DFT results

Within r²SCAN, an O atom (bonded to 1 In, 1 Ga and 2 Zn; 2.74 Å from the defect) at interstitial H (charge -1; as H on metal; nearest metals Zn at 1.7 Å, Zn at 1.8 Å, In at 2.2 Å, Zn at 2.5 Å and In at 3.2 Å) in a-InGaZnO4 (remark: such values missed their lab check; a learned potential made the glass; usually not the lowest form at this charge) is found to have a ¹⁷O quadrupolar coupling constant C_Q of -2.13 MHz and a η (EFG) of 0.81.